Computed values

We ran HSEsol on NiC2N2SeS [Cm] and found that its maximum site-projected spin moment is 1.527 μ_B. When the (10-10) surface of Zr2Pd4ZnAl [P-3m1] (3.7 Å film) is calculated with DFT-r2SCAN, the E_vac − EF is 3.87 eV. We ran DFT-PBEsol on FrCdI3 [C2/m] and found that its hole effective mass mh* harmonically averaged over directions is 0.770 m₀, its isotropic shear modulus μ (Hill approximation) is 3.12 GPa, its E_VRH is 8.15 GPa, its Voigt-Reuss-Hill Poisson ratio ν_VRH is 0.307 and its isotropic aggregate VP is 1.480 km s⁻¹. We ran PET-MAD-S 1.6 (machine-learned potential) on SnBiSe [P3m1] (remark: doubtful: it includes the strain energy of another functional's geometry) and found that its formation energy is -0.24 eV/atom. We ran GAM on MoPO4 [Cmcm] (remark: not the ground state) and found that its maximum site-projected spin moment is 2.636 μ_B. When Mn substituting for In in wolframite-type InVO4 [P2/c] (1 in 4) is calculated with DFT-r2SCAN (remark: doubtful), the calculated largest eigenvalue gap in the neighborhood of the Fermi level is 0.588 eV. We ran DFT-r2SCAN on a neutral Ag-on-As antisite in SrCaAg2As2 [P-3m1] (24-atom cell, from the pure elements) (remark: doubtful) and found that its formation enthalpy is 2.51 eV. We ran PET-OMat-S (machine-learned potential) on a neutral Ir-on-Co antisite (site 3 of 5) in IrCo14Pt [P4/mmm] (32-atom cell, from the pure elements) and found that its formation enthalpy is 0.30 eV. When the (110) surface of MoIr2Al [P4/mmm] (4.0 Å film) is calculated with HISS, the E_vac − EF is 4.84 eV. When the (001) surface of Fe2Pt [I41/amd] (5.6 Å film) is calculated with DFT-PBEsol, the ⟨dNN⟩ is 2.536 Å, the slab thickness d between the centres of the outermost atoms is 3.636 Å and the shortest interatomic contact is 2.510 Å. We ran DFT-PBEsol on CdHg2Te3 [F222] and found that its calculated band gap is 0.00 eV. When a 2D sheet of HfSnPtSe6 [R3] (1 layer) is calculated with SOGGA, the ionization energy is 5.68 eV. We ran DFT-HSE06 on Rh3Ga2S2 [R-3m] and found that its D(E) averaged from about 0.4 eV below to about 0.4 eV above EF is 0.293 states/eV per atom, its isotropic shear modulus μ (Hill approximation) is 62.74 GPa, its E_VRH is 161.2 GPa, its elastic tensor component C11 is 235.4 GPa, its elastic tensor component C12 is 81.78 GPa and its elastic tensor component C13 is 76.67 GPa. When the (101) surface of Fe3B2 [P4/mbm] (5.0 Å film) is calculated with DFT-r2SCAN, the total magnetic moment per atom is 1.50 Bohr magnetons per atom. We ran GW (G₀W₀@HSE06) on SrMg5Te5Se [Cm] and found that its calculated band gap is 2.01 eV. We ran BEEF-vdW on the point defect As_Se (site 1 of 4) in HfSeTe [P3m1] (1 in 16) and found that its substitution energy E_sub is 1.90 eV. We ran HSE12s on the point defect Cd_Ga in BaZn3Ga4 [P4/mmm] (1 in 16) and found that its D(E) averaged from about 0.4 eV below to about 0.4 eV above EF is 0.349 states/eV per atom. We ran DFT-HSE06 on the (11-20) surface of YAgOSe [R-3m] (9.9 Å film) and found that its ionization energy is 5.54 eV. We ran DFT-HSE06 on the neutral point defect Va_Sb (site 3 of 10) in InAl9Sb10 [P1] (40-atom cell) and found that its calculated energy of the lowest unoccupied state relative to the highest occupied state is 0.000 eV. When the (010) surface of La6GeTe3S2 [C2/m] (12.9 Å film) is calculated with DFT-r2SCAN, the ⟨dNN⟩ is 3.007 Å, the slab thickness d between the centres of the outermost atoms is 11.33 Å and the shortest interatomic contact is 2.898 Å. When the (100) surface of LaNiGe3 [I4mm] (4.4 Å film) is calculated with DFT-HSE06 (remark: doubtful: it includes the strain energy of another functional's geometry), the γ_surf is 0.94 J m-2. When MnCd7As16 [C2] (far pair) is calculated with DFT (LDA), the total magnetization of the cell is 9.922 μ_B and the maximum site-projected spin moment is 4.650 μ_B. We ran DFT-HSE06 on the point defect Co_Fe in Zr4FeNi [I422] (1 in 4) and found that its D(E) averaged from about 0.4 eV below to about 0.4 eV above EF is 0.710 states/eV per atom. When the neutral point defect Va_Sb (site 1 of 2) in AuSn5Sb4 [I4/mmm] (30-atom cell) is calculated with DFT-PBEsol, the D(E) averaged from about 0.4 eV below to about 0.4 eV above EF is 0.502 states/eV per atom. We ran HSEsol on the (11-20) surface of RbK5As2 [P3m1] (11.5 Å film) and found that its calculated min. direct gap is 0.444 eV. When SrBiAsO5 [P-1] is calculated with DFT-HSE06, the calculated largest eigenvalue gap in the neighborhood of the Fermi level is 4.593 eV and the calculated energy of the lowest unoccupied state relative to the highest occupied state is 4.593 eV. We ran HSE06+D3 on Pt3PdS8 [R-3m] and found that its calculated min. direct gap is 1.385 eV. We ran DFT-r2SCAN on the (010) surface of VMo3 [Immm] (8.7 Å film) (remark: doubtful) and found that its D(E) averaged from about 0.2 eV below to about 0.2 eV above EF is 0.737 states/eV per atom. When the neutral point defect B_i in Ti2InN [R3m] (28-atom cell, from the pure elements) is calculated with SOGGA (remark: doubtful: it includes the strain energy of another functional's geometry), the formation enthalpy is 1.84 eV. When the point defect Sn_Li in ilmenite lithium niobate (1 in 8) is calculated with DFT-r2SCAN, the substitution energy E_sub is 4.61 eV. We ran MS-PBEl on the (100) surface of Ba2CaB2S6 [C2/m] (9.9 Å film) and found that its ionization energy is 4.32 eV. We ran DFT-PBEsol on Ca4Ag3Bi [R-3m] and found that its elastic tensor component C33 is 55.18 GPa, its elastic tensor component C44 is 18.49 GPa, its Voigt-Reuss-Hill Poisson ratio ν_VRH is 0.303, its isotropic aggregate VP is 3.398 km s⁻¹, its aggregate shear-wave velocity VS is 1.807 km s⁻¹ and its elastic Debye temperature θD is 204.2 K.